bond cleavage in MoO2(NH2)Br2* yielding MoO2(NH2)Br* and Br* on the Mo/N-terminated (001) facet of β-phase Mo2N | rev-vdW-DF2 | Mo–Br distance in the transition state, breaking bond 3.19 Å | transition-state imaginary-mode wavenumber with immobile slab atoms, sign dropped 38 cm^-1 | net Bader charge of the adsorbate at the transition state -1.60 e | ZPE correction to the forward barrier -0.01 eV